DFT results

## Au2AgSn intermetallic [P4/mmm]
PBEsol results
density of states within about 0.4 eV of the Fermi level: 0.288 states/eV per atom

## antiperovskite Sc3InN [Pm-3m], O substituting for N, 1 in 8
HSE06 results
density of states within about 0.4 eV of the Fermi level: 0.417 states/eV per atom